r²SCAN gives Ti incorporated on the vanadium sublattice in Mg2VRh5B2 (P4/mbm) (sublattice concentration 1/4) a density of states within about 0.4 eV of the Fermi level of 0.309 states/eV per atom, a spin polarisation near the Fermi level of 16.88 % and a largest spin moment on one atom of 0.765 μB.